First-principles data

CdO (Fm-3m), As substituting for O, 1 in 16 by GGA-PBEsol -> electronic DOS in a window of about ±0.4 eV centered on the Fermi energy 0.234 states/eV per atom
hexagonal ScCr$_6$Ge$_6$ (P6/mmm) by LDA -> electronic DOS in a window of about ±0.4 eV centered on the Fermi energy 0.834 states/eV per atom